Computed values

| crystal | symmetry | method | result |
|---|---|---|---|
| PAt3 | R-3 | rev-vdW-DF2 | crystal density 7.304 g/cm^3; mean nearest-neighbour (NN) spacing 2.768 Å; unit-cell edge length a 7.179 Å; unit cell dimension c 20.20 Å; mean distance d_avg of the 6 nearest atoms from the P site 2.917 Å |
| Pt5Co2Fe | Cm | DFT-r2SCAN | crystal density 16.88 g/cm^3; mean nearest-neighbour (NN) spacing 2.651 Å; unit-cell edge length a 10.87 Å; lattice constant b 7.658 Å; unit cell dimension c 7.673 Å; β (conventional cell) 134.9 degrees |
| TaAu6Ag | C2/m | DFT-r2SCAN | crystal density 17.55 g/cm^3; mean nearest-neighbour (NN) spacing 2.858 Å; unit-cell edge length a 9.088 Å; lattice constant b 4.139 Å; unit cell dimension c 8.331 Å; β (conventional cell) 117.3 degrees |
| PbRuLaSi | P2_1/m | DFT-r2SCAN | crystal density 8.788 g/cm^3; mean nearest-neighbour (NN) spacing 2.641 Å; unit-cell edge length a 4.557 Å; lattice constant b 4.415 Å; unit cell dimension c 9.104 Å; β (conventional cell) 101.3 degrees |